DFT results

Crystal & Space group & Theory & Density of electronic states g(E) within roughly 0.2 eV on either side of the Fermi level [states/eV per atom] & Fermi-surface average of v$_F$ [10⁵ m/s] \\
\hline
hcp zinc & P6$_3$/mmc, no. 194 & rev-vdW-DF2 & 0.284 & 11.26 \\